| formula | symmetry | case | theory | remark | result |
|---|---|---|---|---|---|
| process BCl₂(AsH₃)(g) + e⁻ → BCl(AsH₃)(g) + Cl⁺(g) + 2e⁻ | - | - | CCSD(T)//ωB97X-D3(BJ) | not checked against measurements; a ligand is only loosely held, with no true bond | thermodynamic threshold energy at 0 K 16.56 eV |
| reaction Ru(C6H6)(chd)* → Ru(C6H6)* + chd* on Ru/Si-terminated CsCl-type RuSi(110) | - | chd: 1,3-cyclohexadiene | RPBE//rev-vdW-DF2 | only an estimate, as no saddle converged | transition-state energy relative to the gas-phase reactant 3.63 eV |
| N_O in amorphous In-Ga-Zn-O (In:Ga:Zn = 1:3:2) | - | at an O site originally bonded to Ga at 1.87 Å, Ga at 1.87 Å, Ga at 1.88 Å | HSE06 (relaxed in HSE06) | a learned potential made the glass; not checked against measurements, and a related check on crystals missed; one site in one model | (+1/0) charge transition level below the CBM 1.83 eV; (0/-1) charge transition level below the CBM 1.08 eV; (+1/-1) charge transition level above the VBM 1.53 eV; (+1/0) charge transition level above the VBM 1.16 eV; (0/-1) charge transition level above the VBM 1.91 eV |
| amorphous SiO₂ with a surface Si-CH₃ density of 4.1 nm⁻² | - | C atom (in a molecule with no bond to the surface; bonded to 3 H and S) of intact adsorbed MeSO3H, coverage 0.69 per nm² | r²SCAN on r²SCAN+rVV10 geometries | one small patch, and a learned potential made the glass | ground-state q_Bader(C) -0.20 e; Bader charge of C with the core hole (hole charge included) -1.25 e; screening electrons gained by the adsorbate with the core hole (Bader count, which overstates charge transfer) 0.08 |
| 2H-WSe₂ | - | P atom occupying a W lattice site (P_W) | r²SCAN+rVV10 | this charge state isn't settled | Q_Bader(P), q = -2 0.18 e |
| the gas-phase reaction BH(NMe2)2 → B(NMe2)2 + H | - | - | a collision-limit estimate on r²SCAN-D4//PBE0-D3(BJ) | not checked against measurements | upper-limit estimate of log10(k∞ / s⁻¹) at T = 200 °C -29.3; upper-limit estimate of log10(k∞ / s⁻¹) at T = 300 °C -21.2; upper-limit estimate of log10(k∞ / s⁻¹) at T = 400 °C -15.5 |
| low-density non-crystalline InGaZnO₄ (mass density 4.75 g/cm³) | - | O atom (neighbours In at 2.06 Å (which has 3 O), Ga at 2.12 Å (5 O), In at 2.15 Å (6 O), In at 2.34 Å (5 O); 3.04 Å from the defect) at an O vacancy (charge +1; the missing O was bonded to 1 In, 1 Ga and 1 Zn; nearest metals In at 1.8 Å, Zn at 2.0 Å, Ga at 2.8 Å, In at 3.6 Å and Zn at 4.0 Å) | LAK on r²SCAN geometries | not checked against measurements; a learned potential made the glass; this form is never the stable one in HSE06 | isotropic hyperfine interaction constant of the ¹⁷O nucleus -34.9 MHz; principal ¹⁷O HFCC (smallest in magnitude) -22.1 MHz; ¹⁷O hyperfine tensor eigenvalue of second-largest magnitude -22.5 MHz; largest-magnitude ¹⁷O A-tensor principal component -60.2 MHz |
| Au lattice-matched in-plane to an Nb(110) substrate | - | - | rev-vdW-DF2 | the same calculation in r2SCAN+rVV10 missed its lab check on wetting | formation energy per atom of monolayer 1 relative to the unstrained bulk metal (negative = wetting) -0.76 eV; per-atom energy of added monolayer 2 with the unstrained bulk metal as zero -0.11 eV; per-atom energy of added monolayer 3 with the unstrained bulk metal as zero 0.06 eV; areal energy cost of depositing the first monolayer from the bulk metal (negative if favorable) -1.59 J m-2; binding energy per atom of the first monolayer relative to free atoms (positive = bound) 4.13 eV; overlayer-to-subsurface energy difference per atom, E_sub − E_surf, for the first ML capped by one substrate layer 0.91 eV |
| N2H4 adsorbed on Mo(110) | - | - | rev-vdW-DF2 | - | smallest bond length between N of the adsorbate and Mo of the surface 2.29 Å; intra-adsorbate N–H bond length 1.03 Å; N–N bond length in the adsorbate 1.47 Å |
| Ca3AuN | Pm-3m | r2SCAN structure | r²SCAN with spin–orbit coupling | - | ⟨vF⟩ 5.20 ×10⁵ m/s |
| beta-Ga2O3 | C2/m | interstitial H, charge +1 | r²SCAN | - | d(H–O) to the closest O atom 1.08 Å; spring constant for stretching between hydrogen and the closest oxygen atom 12.5 eV/Å²; H–O distance to the 2nd nearest O atom 1.39 Å; bond-stretching force constant between hydrogen and its 2nd closest oxygen atom -3.6 eV/Å²; interatomic separation r(H-Ga) for the 2 Ga atoms closest to H 2.37 Å; radial force constant kr between H and each of its 2 nearest Ga neighbours 2.8 eV/Å² |
| gas-phase dissociation AsH2(iPr)⁺ → AsH(iPr)⁺ (rearranged) + H | - | - | ωB97M-V//ωB97X-D3(BJ) | not checked against measurements | ΔE_diss(0 K) 2.16 eV |